DFT results

Q: What does r²SCAN give for ScInGeSiO<sub>7</sub> in P1 (remark: doubtful: it includes the strain energy of another functional's geometry)?
A: The mixing enthalpy with respect to Cm In<sub>2</sub>GeSiO<sub>7</sub> and Cm Sc<sub>2</sub>GeSiO<sub>7</sub> is 2.124 meV atom⁻¹.